Relaxed structures from a DFT study of Ge on As's site in Al8SbAs7 (F-43m)

They can include metastable forms and reference structures, such as a clean host or a free molecule. Learned potentials proposed many of the starting structures, and made any amorphous part.

A periodic cell (Al32As27GeSb4, net moment 1 μB), relaxed in DD-RSH-CAM with forces of up to 0.16 eV/Å left:
64
Lattice="0 11.485 0 -11.485 0 0 0 0 11.485" pbc="T T T"
As -11.475 5.734 0.001
Sb -5.743 5.693 0.042
As -8.606 8.601 0.008
Al -4.302 1.424 1.39
Al -1.431 4.306 1.429
Al -10.048 7.164 1.431
Al -7.169 10.051 1.425
Al -10.008 1.473 1.497
Al -7.289 4.219 1.526
Al -4.24 7.232 1.497
Al -1.49 9.97 1.484
Ge -5.653 2.834 2.897
As -0.008 2.866 2.868
As -8.624 5.746 2.904
As -2.84 5.755 2.87
As -11.468 8.608 2.87
As -5.746 8.61 2.865
As -8.633 11.448 2.865
As -2.852 11.483 2.852
Al -7.298 1.544 4.188
Al -1.489 7.252 4.246
Al -4.241 9.998 4.223
Al -1.435 1.428 4.307
Al -10.009 4.239 4.263
Al -4.305 4.352 4.304
Al -7.166 7.178 4.323
Al -10.06 10.044 4.313
Sb -5.737 0.038 5.697
As -2.857 2.884 5.732
As -8.611 8.618 5.737
As -2.876 8.621 5.748
As -0.001 11.482 5.739
As -8.631 2.87 5.769
As -5.735 5.761 5.759
Sb -0.005 5.752 5.753
Al -10.058 1.423 7.174
Al -4.243 1.513 7.221
Al -7.169 4.309 7.167
Al -1.492 4.251 7.249
Al -9.98 7.239 7.243
Al -4.31 7.179 7.182
Al -7.223 10.002 7.219
Al -1.43 10.053 7.168
As -8.61 0 8.603
As -11.468 2.865 8.613
As -5.747 2.871 8.611
As -8.605 5.726 8.619
As -2.872 5.751 8.62
As -5.739 8.609 8.611
As -0.004 8.609 8.611
As -2.876 11.473 8.597
Al -7.164 1.413 10.045
Al -1.489 1.49 9.969
Al -4.24 4.236 9.991
Al -7.23 7.222 9.998
Al -9.979 9.979 9.98
Al -4.309 10.039 10.039
Al -10.047 4.305 10.058
Al -1.425 7.165 10.054
As -8.62 2.833 11.479
As -2.841 2.863 11.467
As -2.871 8.602 11.467
As -5.734 11.459 11.46
Sb -0.004 11.468 11.468

A periodic cell (Al32As27GeSb4, charge -1), relaxed in DD-RSH-CAM:
64
Lattice="0 11.485 0 -11.485 0 0 0 0 11.485" pbc="T T T"
As -8.611 8.613 0.001
Al -1.44 4.308 1.43
Al -10.054 7.175 1.431
Al -7.17 10.06 1.425
Al -4.331 1.444 1.451
Al -9.978 1.492 1.492
Al -7.229 4.221 1.519
Al -4.249 7.223 1.496
Al -1.491 9.98 1.498
Ge -5.719 2.878 2.861
As 0 2.872 2.869
As -2.861 5.742 2.879
As -8.619 5.763 2.86
As -11.472 8.613 2.869
As -5.746 8.615 2.868
As -8.613 11.471 2.874
As -2.857 11.482 2.86
Al -7.216 1.525 4.214
Al -9.977 4.249 4.246
Al -1.492 7.242 4.238
Al -4.243 9.998 4.246
Al -1.435 1.43 4.309
Al -4.331 4.288 4.294
Al -7.17 7.166 4.31
Al -10.051 10.054 4.301
As -11.476 0.003 5.74
Sb -5.754 0.001 5.738
As -2.857 2.879 5.742
Sb 0 5.743 5.739
As -8.61 8.617 5.73
As -2.866 8.614 5.748
As -8.614 2.865 5.752
As -5.73 5.752 5.75
Al -10.047 1.439 7.172
Al -4.244 1.492 7.224
Al -1.492 4.242 7.242
Al -7.171 4.311 7.165
Al -9.985 7.237 7.231
Al -4.312 7.175 7.176
Al -7.227 9.987 7.234
Al -1.428 10.056 7.169
As -8.609 0.005 8.607
As -11.473 2.87 8.609
As -5.743 2.871 8.609
As -8.612 5.738 8.61
As -2.871 5.747 8.615
As -5.731 8.614 8.61
As -0.004 8.612 8.611
As -2.868 11.477 8.61
Al -1.491 1.5 9.982
Al -4.249 4.245 10.002
Al -10.054 4.304 10.048
Al -7.229 7.239 9.984
Al -9.986 9.991 9.987
Al -4.311 10.047 10.049
Al -7.172 1.431 10.056
Al -1.432 7.169 10.054
As -8.619 2.879 11.464
As -2.861 2.859 11.482
As -11.482 5.74 11.482
Sb -5.759 5.743 11.484
As -2.871 8.608 11.477
As -5.731 11.477 11.468
Sb 0 11.483 11.482
